DFT results

C15 HfCo2 [Fd-3m, #227]
functional: AM05
Hf spin magnetic moment ms: 0.03 μ_B
Co spin magnetic moment ms: 0.26 μ_B